Calculated properties

[r2SCAN+rVV10//rev-vdW-DF2] the reaction Mo(OH)* → MoO* + H* on Mo(110) (remark: the same calculation in rev-vdW-DF2 missed its lab check): activation barrier from the adsorbed reactant = 0.65 eV
[optB88-vdW//rev-vdW-DF2] bond-breaking step that turns adsorbed Al(C2H5)3Cl into adsorbed Al(C2H5)3 plus chlorine adatom on Al/Ir-terminated IrAl(110) (remark: the same calculation in rev-vdW-DF2 missed its lab check; a bond is so stretched that an adsorbate may be little more than its pieces): activation barrier from the adsorbed reactant = 0.28 eV
[rev-vdW-DF2] reaction Rh(acac)3* → Rh(acac)2* + acac* on Rh(111) precovered with 3.8 NH per nm², 1.57 nm² cell, acac: acetylacetonate (remark: this method missed its lab check on clean surfaces' barriers; only an estimate, as no saddle converged): activation barrier from the adsorbed reactant = 1.24 eV
[RPBE//rev-vdW-DF2] reaction Sc(Cp)* → Sc(cyclo[CCHCHCHCH])* + H* on Al/Sc-terminated Al3Sc(111): activation barrier from the adsorbed reactant = 1.38 eV